Simulation summary

According to DFT-PBEsol, Ru4NiAl5 (C2/m, No. 12) has a mean distance from the Al site to its 14 nearest neighbours of 2.729 Å.